Calculated properties

1. sapphire (aluminum(III) oxide), Cl on the O site adjacent to Zr on the Al site, charge 0, spin 1, about C1 symmetry, nucleus: Al with 6 O at 1.85 to 2.01 Å, 3.47 Å from the atom with the most spin: HSE06 hybrid DFT (remark: the ground state is unsure; the isotropic part lacks core polarization) ²⁷Al principal hyperfine constant A_ii (smallest in magnitude) 10.6 MHz, ²⁷Al principal hyperfine constant A_ii (middle in magnitude) 10.8 MHz, ²⁷Al principal hyperfine constant A_ii (largest in magnitude) 13.0 MHz
2. hydroxylated anatase TiO2(001) surface with a terminal OH density of 4.7 nm⁻², reaction O-Ti(OMe)3* + H2O → O-Ti(OH)(OMe)2* + MeOH (co-reactant's ligand exchange; following O-H* + Ti(OMe)4 → O-Ti(OMe)3* + MeOH; the grafted Ti is bonded to one O and one OH of the surface), A = 1.28 nm² per surface cell: rev-vdW-DF2//r2SCAN+rVV10 (remark: not checked against measurements) E_ads before reaction (negative = bound) -0.65 eV, E_rxn (separated products vs. separated reactants) 0.50 eV, reaction energy from separated reactants to separated products, best site found 0.18 eV, ΔE_rxn from the separated reactants to the adsorbed products, prior to desorption 0.05 eV, desorption energy of the volatile product 0.45 eV
3. elementary step RhCl(CO)2* + Zn* → Rh(CO)2* + ZnCl* on Rh(111): harmonic transition-state theory on rev-vdW-DF2 (remark: this method missed its lab check on barriers; a ligand is bound by another atom than usual; close to its periodic image, so may depend on the cell's size; a lower path, on which other bonds change too, may exist) 300 °C reverse rate constant per site at unit coverages, log10(k/s⁻¹) 8.8
4. gaseous YH(NEtMe)2, name: bis(ethylmethylamido)hydridoyttrium: ωB97M-V without VV10//ωB97X-D3(BJ) μ_tot 2.05 D
5. elementary step HCOOH* → COOH* + H* on C2H5-covered Ru(10-15) with 5.9 preadsorbed C2H5 per nm², in-plane cell area 1.35 nm²: harmonic transition-state theory on r2SCAN+rVV10//rev-vdW-DF2 (remark: the same calculation in rev-vdW-DF2 missed its lab check on clean surfaces' barriers; the layer has a lower arrangement that the search missed; the search may have missed a lower arrangement of the layer; any barrier to entering the layer is left out) log10(reaction probability per collision from the gas) at 300 °C, site blocking by the layer ignored -3.3
6. amorphous InGaZnO4 surface with OH at an areal density of 6.9 nm⁻², Hf atom (in C4H13HfN2O; bonded to O and 2 N, and to 2 O of the surface) of the adsorbed product of the step O-Hf(NMe2)3* + H2O → O-Hf(NMe2)2(OH)* + HNMe2 (earlier: Hf(NMe2)4 binds at O-H and loses NMe2 as HNMe2), at a coverage of 0.86/nm²: HSE06 ΔSCF on r2SCAN+rVV10 geometries (remark: not checked against measurements; one small patch, and a learned potential made the glass; the surface is metastable, as it has a lower form; the product may have lower forms; less sure for a transition metal in a compound) Hf 4f7/2 binding energy shift relative to Hf bonded to 4 N in gas-phase Hf(NMe2)4 0.53 eV
7. cubic Y2O3 [Ia-3], Ni on Y's site, charge 0, spin 1/2, on the Y site with 6 O at a mean 2.28 Å, about Ci symmetry, nucleus: Ni with 4 O at 2.00 Å, part of the defect and with the most spin: HSE06 hybrid DFT (remark: transition-metal guests' couplings missed their lab check; much of the isotropic part may be the PAW potential's error; the orbital term is left out, and may be large) smallest-magnitude principal value of the ⁶¹Ni hyperfine tensor 54.0 MHz, ⁶¹Ni A-tensor principal value (middle by magnitude) 76.0 MHz, largest-magnitude eigenvalue of the nickel-61 hyperfine coupling tensor -109 MHz, core spin-polarization part of the ⁶¹Ni Fermi contact interaction 113 MHz
8. wurtzite gallium mononitride, As on the N site adjacent to Be on the Ga site, charge 0, spin 1/2, about Cs symmetry, nucleus: Ga with 3 N at 1.92 to 1.93 Å and 1 As at 2.30 Å, 2.3 Å from the atom with the most spin: PBEsol on HSE06 geometries (remark: the isotropic part lacks core polarization) ⁶⁹Ga isotropic hyperfine coupling -26.3 MHz, axial hyperfine coupling constant b of ⁶⁹Ga (with A∥ = a + 2b) 4.45 MHz